Simulation summary

[r2SCAN on r2SCAN+rVV10 geometries] amorphous InGaZnO4 with 6.9 OH groups/nm², surface O atom (bonded to Ga and In, and to Zr of the adsorbate; 0.4 Å below the adsorbate-free surface's top heavy atom) beside reacted Zr(NMe2)4 (turned into C8H25N4Zr (with H from the slab, on Ga and O)), adsorption density 0.86 nm⁻² (remark: one small patch, and a learned potential made the glass; the surface is metastable, as it has a lower form; other products may be lower): Bader effective charge of oxygen in the ground state = -1.29 e, net Bader charge of the core-ionized oxygen atom, core-hole charge included = -0.80 e
[r2SCAN meta-GGA] α-Al2O3 (R-3c), Va_{O}–Va_{O}, in the q = -2 charge state (remark: leaves out electrons in basins with no nucleus): ⟨q_Bader⟩ over 2 O atoms at 3.4 Å from the defect centre = -1.69 e, ⟨q_Bader⟩ over 2 O atoms at 3.9 Å from the defect centre = -1.71 e